Calculated properties

Li4Ca2MgSi2N6 (space group C2/m), In substituting for Si, 1 in 4 by DFT (PBEsol) -> substitution energy 6.1 eV
tungsten diarsenide (space group C2/m), Zn on the W site (Zn<sub>W</sub>), sublattice concentration 1/12 by r²SCAN+SOC (remark: doubtful: it includes the strain energy of another functional's geometry) -> substitution energy 1.0 eV
ordered GaTe<sub>0.5</sub>Se<sub>0.125</sub>S<sub>0.375</sub> (space group Pm), Bi on the Te site (Bi<sub>Te</sub>) (site 4 of 4), sublattice concentration 1/8 by PET-OMat-S (machine-learned potential) (remark: doubtful: it includes the strain energy of another functional's geometry) -> substitution energy 1.3 eV
AlHf<sub>3</sub>N (space group Cmcm), Co on the Al site (Co<sub>Al</sub>), sublattice concentration 1/6 by DFT (PBEsol) -> substitution energy 0.6 eV
gamma-indium(II) selenide (space group R3m), Ga on the Se site (Ga<sub>Se</sub>) (site 2 of 2), sublattice concentration 1/14 by r²SCAN+rVV10 -> substitution energy 3.3 eV
NbTiSi<sub>2</sub>As<sub>2</sub> (space group P4mm), vanadium on the Ti site, sublattice concentration 1/4 by OFR2 (remark: doubtful: it includes the strain energy of another functional's geometry) -> substitution energy 0.7 eV
La2Ag2O5 (space group C2/m), Hg substituting for Ag, 1 in 8 by BLYP (remark: doubtful: it includes the strain energy of another functional's geometry) -> substitution energy -0.3 eV
CuK<sub>2</sub>Rb<sub>3</sub>Sb<sub>2</sub> (space group R-3m), Ca on the Rb site (Ca<sub>Rb</sub>) (next to 3 Cu, 4 K, 4 Rb and 3 Sb), sublattice concentration 1/12 by DFT-LDA (remark: doubtful: it includes the strain energy of another functional's geometry) -> substitution energy 0.5 eV
Ti3Ru2Cu (space group P4/mmm), Au substituting for Cu, 1 in 4 by PET-OMat-S (machine-learned potential) -> substitution energy -0.4 eV
2H-tungsten(IV) telluride, Zr on the W site (Zr<sub>W</sub>), sublattice concentration 1/8 by PET-MAD-S 1.6 (machine-learned potential) (remark: doubtful: it includes the strain energy of another functional's geometry) -> substitution energy -2.4 eV
hafnium tritelluride (space group P2<sub>1</sub>/m), Zr on the Hf site (Zr<sub>Hf</sub>), sublattice concentration 1/8 by r²SCAN+D3(BJ) -> substitution energy -0.4 eV
ordered Mg<sub>0.25</sub>Cd<sub>0.25</sub>Zn<sub>0.5</sub>Se (space group Pmm2), Hg on the Mg site (Hg<sub>Mg</sub>), sublattice concentration 1/4 by hybrid DFT (HSE06) -> substitution energy 2.2 eV
InAu<sub>2</sub>Hf (space group Fm-3m), Zn on the In site (Zn<sub>In</sub>), sublattice concentration 1/8 by SCAN+rVV10 (remark: doubtful: it includes the strain energy of another functional's geometry) -> substitution energy -0.3 eV
BaLa2ZnO5 (space group I4/mcm), Cd substituting for Zn, 1 in 4 by r²SCAN+D3(BJ)-ATM -> substitution energy 1.6 eV
AgAuMg<sub>2</sub> (space group Fm-3m), Cd on the Au site (Cd<sub>Au</sub>), sublattice concentration 1/16 by DFT (r2SCAN) (remark: doubtful) -> substitution energy 1.2 eV
AgCo (space group R-3m), Ru on the Co site (Ru<sub>Co</sub>), sublattice concentration 1/16 by MACE-MPA-0 (machine-learned potential) -> substitution energy 0.3 eV